Compound  Symmetry  Method  Result  measured
CdTe  R-3m  r²SCAN+rVV10 shifted to the HSE06 gap  refractive index in the long-wavelength limit 2.61; clamped-ion dielectric permittivity ε(∞) 6.81; refractive index at a wavelength of 589 nm 3.01; long-wavelength birefringence 0.049; optical anisotropy Δn (589 nm) 0.063; direct absorption onset at α = 1 μm⁻¹ 2.27 eV  CdTe (F-43m): refractive index 2.74 (at 1550 nm); CdTe (phase not stated): electronic permittivity 7.21 (refractive index extrapolated to long wavelength, prism minimum deviation)
EuAu5In  I-4m2  r2SCAN  calculated energy gap 0.0 eV  -
Hf2NbRu3  P4/mmm  r2SCAN  interband ε_2 at 0.5 eV 53; interband ε_2 at 0.75 eV 45; interband ε_2 at 1 eV 41; interband ε_2 at 1.25 eV 28; interband ε_2 at 1.5 eV 22; interband ε_2 at 2 eV 23  -
Hf3ZrBN3  Pm-3m  r2SCAN  interband ε_2 at 3 eV 5.7; interband ε_2 at 5 eV 7.5  -
AgGaCl5  C2/c  r²SCAN+rVV10 shifted to the HSE06 gap  refractive index at 24° from [001] at a wavelength of 589 nm 1.56; real part of the refractive index at 589 nm with the electric field 45° off the a axis 2.12; RI at 589 nm (along b) 2.26  -
TiIrPdGa  I-4m2  r2SCAN  bulk resistivity times mean free path along the axis where the product is largest 84.9 ×10⁻¹⁶ Ω m²  -
Ca6Pd2Ga  Immm  r2SCAN  formation energy from the elements -0.5 eV per atom  -
C19H18O3  Cc  r²SCAN+rVV10  ⟨q_Bader⟩(C) 0.13 e; ⟨q_Bader⟩(H) 0.06 e; ⟨q_Bader⟩(O) -1.16 e  -
Fe5Co  P-3m1  r2SCAN  position of the reflectivity dip 430 nm; reflectivity at the bottom of the spectral dip 49 %  -
Cu4FeSe4  I-42m  r2SCAN  principal component of the electric field gradient at the iron site 0.12 ×10²¹ V/m²; η of the EFG at Fe 0.00; principal component of the electric field gradient at the selenium site 5.95 ×10²¹ V/m²; η of the EFG at Se 0.00  -
KGdF4  Pnma  r2SCAN  ⟨q_Bader⟩(K) 0.89 e; ⟨q_Bader⟩(Gd) 2.35 e; ⟨q_Bader⟩(F) -0.81 e  -
Ti6NiAl2  P-62m  r2SCAN  average QTAIM atomic volume of Ti 13.1 Å³; average QTAIM atomic volume of Ni 20.6 Å³; average QTAIM atomic volume of Al 22.9 Å³  -
CdZnSn2As4  I-4  r²SCAN+rVV10  electron effective mass in the ab plane 0.022 mₑ; electron effective mass along c 0.022 mₑ  -
Mg8PdCu2  Immm  r2SCAN  number of 4d electrons per palladium atom in filled states 9.7; DOS-weighted average of E − E_F over occupied Pd 4d states -3.22 eV; number of 3d electrons per copper atom in filled states 9.9; DOS-weighted average of E − E_F over occupied Cu 3d states -3.18 eV  -
Sr6AlIr2O12  C2/m  r2SCAN  bulk modulus 141 GPa  -
ZrAgZn  P63/mmc  r2SCAN  optical reflectivity R at 450 nm 62 %; optical reflectivity R at 550 nm 65 %; optical reflectivity R at 633 nm 68 %; optical reflectivity R at 650 nm 67 %  -